DFT results

Formula	Space group	Theory	Remark	net magnetic moment μ [Bohr magnetons per atom]
Na2Te4O11	Imm2	DFT (r2SCAN)	-	0.00
orthorhombic PbSnF4	#59	r2SCAN+rVV10	-	0.00
monoclinic RhTe2	#12	r2SCAN+rVV10	-	0.00
Li2NH	Pnma	DFT (r2SCAN)	-	0.00
orthorhombic Mo3C2	#31	DFT (r2SCAN)	-	0.00
tetragonal K2GaAlSi2	#115	r2SCAN+rVV10	-	0.00
CaY3ScSi3	P-31m	DFT-PBEsol	-	0.00
K2CuAlH6	Fm-3m	DFT (r2SCAN)	-	0.00
monoclinic CaNbO3(OH)	#7	DFT (r2SCAN)	-	0.00
Sr2Pr5Pt7	Pnma	r2SCAN+rVV10	4f moments left out	0.00
RbBaScH6	P-6	r2SCAN+rVV10	-	0.00
tetragonal Ta2Si	#140	DFT (r2SCAN)	-	0.00
PbGa2Br4	Cmmm	r2SCAN+rVV10	-	0.00
trigonal BaTlPbH	#156	hybrid DFT (HSE06)	-	0.00
MgWB4	Immm	DFT (r2SCAN)	-	0.00
orthorhombic MgSnN2	-	r2SCAN+rVV10	-	0.00
triclinic RbB2F7	#1	DFT (r2SCAN)	-	0.00
filled skutterudite BaOs4As12	-	DFT (r2SCAN)	-	0.00
SmBiB2O6	P-1	DFT (r2SCAN)	4f moments left out	0.00
tetragonal AgCu2VTe4	#111	r2SCAN+rVV10	-	0.00
monoclinic AlVO2F4	#7	r2SCAN+rVV10	-	0.00
triclinic Cs3AgP4O12	#1	DFT (r2SCAN)	-	0.00
rhombohedral CaMgN	#160	DFT (r2SCAN)	-	0.00
Pb2Cl3F	P-4m2	DFT (r2SCAN)	-	0.00
hexagonal LiIr3CuZn	#174	DFT-PBE	-	0.00
trigonal InRhTe2	#164	r2SCAN+rVV10	-	0.00
Ba2CaAu2	Immm	DFT-PBE	-	0.00
Na5Pb3Sb	P63/mcm	DFT (r2SCAN)	-	0.00
BaOs2B2	I4/mmm	DFT-PBEsol	-	0.00
tetragonal NaMgAs	#129	hybrid DFT (HSE06)	-	0.00
tetragonal RbNaTe	#129	r2SCAN+rVV10	-	0.00
orthorhombic NaLiAu	#69	DFT (r2SCAN)	-	0.00